Simulation summary

- cubic SrWO3: TPSS near-Fermi-level density of states (DOS, window half-width ≈ 0.4 eV) 0.331 states/eV per atom
- orthorhombic TaCoNi2 (Fmmm, No. 69): LDA near-Fermi-level density of states (DOS, window half-width ≈ 0.4 eV) 1.096 states/eV per atom
- orthorhombic Zr3Co4Ge4 (Immm, No. 71): PBEsol near-Fermi-level density of states (DOS, window half-width ≈ 0.4 eV) 0.740 states/eV per atom, G_Hill 94.83 GPa, modulus of elasticity (Hill average) 242.2 GPa, Poisson's ratio νH in the Hill approximation 0.277, polycrystalline longitudinal sound velocity 6.078 km/s, polycrystalline shear wave velocity 3.376 km/s
- tetragonal CaY2Cu2Au (I4mm, No. 107): PBEsol near-Fermi-level density of states (DOS, window half-width ≈ 0.4 eV) 0.643 states/eV per atom, G_Hill 31.53 GPa, modulus of elasticity (Hill average) 81.76 GPa, elastic stiffness coefficient c11 115.8 GPa, elastic stiffness coefficient c12 36.99 GPa, elastic stiffness coefficient c13 46.62 GPa
- TiTaCN (P31m): LDA near-Fermi-level density of states (DOS, window half-width ≈ 0.4 eV) 0.436 states/eV per atom
- HfZrSn2Te8 (I-4m2): LDA near-Fermi-level density of states (DOS, window half-width ≈ 0.4 eV) 0.370 states/eV per atom
- hcp Ag: rMS-RPBEl near-Fermi-level density of states (DOS, window half-width ≈ 0.4 eV) 0.276 states/eV per atom
- beta-brass (ZnCu): r2SCAN near-Fermi-level density of states (DOS, window half-width ≈ 0.4 eV) 0.229 states/eV per atom, largest normal-mode wavenumber at the simulation cell's Brillouin-zone center 234.1 1/cm
- orthorhombic LuHf2Ir3Co3In3 (Imm2, No. 44): PBEsol (remark: not the ground state) near-Fermi-level density of states (DOS, window half-width ≈ 0.4 eV) 0.458 states/eV per atom, degree of spin polarisation around EF 29.06 %, largest normal-mode wavenumber at the simulation cell's Brillouin-zone center 206.4 1/cm, maximum atom-resolved spin moment 0.784 μB, excess enthalpy over a mechanical mixture of F-43m LuIrCoIn and F-43m HfIrCoIn -11.13 meV/atom
- monoclinic Ti2PtSi2 (C2/m, No. 12): vdW-DF-cx near-Fermi-level density of states (DOS, window half-width ≈ 0.4 eV) 0.678 states/eV per atom
- Hf2ZrMoSe8 (C2/m): r2SCAN+rVV10 (remark: not the ground state; doubtful: two programs disagree under rVV10) near-Fermi-level density of states (DOS, window half-width ≈ 0.4 eV) 0.292 states/eV per atom, maximum atom-resolved spin moment 1.705 μB
- BaRhCoAs2 (F222): SOGGA near-Fermi-level density of states (DOS, window half-width ≈ 0.4 eV) 0.734 states/eV per atom